{"formula": "amorphous InGaZnO4 of low density (4.75 g/cm³)", "case": "In atom (neighbours O at 2.12, 2.13, 2.18 and 2.32 Å; nearest metal Ga at 2.97 Å; 1.69 Å from the defect) with the most spin in its sphere at an O vacancy with one H 3.1 Å away (charge 0; as H on metal; the missing O was bonded to 1 In, 1 Ga and 1 Zn; the metals nearest to the vacant site are In at 1.7 Å, Zn at 2.2 Å, Zn at 3.2 Å, In at 3.4 Å and Ga at 3.4 Å)", "xc": "HSE06 on r2SCAN geometries", "remark": "a learned potential made the glass; this form is never the stable one in HSE06", "net s spin on the atom (in its PAW sphere) [electrons]": 0.204, "net p spin on the atom (in its PAW sphere) [electrons]": 0.096, "net d spin on the atom (in its PAW sphere) [electrons]": 0.002}